DFT results

CF2 adsorbed on fluorinated hexagonal La2O3(0001), with 15.0 F per nm², coverage 0.83 per nm², intact by HSE06-D3//r2SCAN+rVV10 (remark: not checked against measurements; one of several forms of this termination; the surface is metastable, as it has a lower form) => adsorption energy (negative if bound) -0.53 eV